First-principles data

When Al₂SeSCl₂ (Pm, monoclinic) (under uniaxial strain of +1.2% in the [010] direction) is calculated with r2SCAN+D3(BJ) (remark: doubtful), the electron effective mass is 0.41 m₀.
When Zn₃Mg₄O₇ (R-3m, rhombohedral) ((0001)-plane biaxial strain: -3%, cell clamped out of plane) is calculated with PBEsol, the electron effective mass is 0.35 m₀.